DFT results

Q: What does r²SCAN give for Fe3P (space group I-4)?
A: The field gradient Vzz (P) is 2.30 ×10²¹ V/m² and the field gradient's asymmetry (P) is 0.42.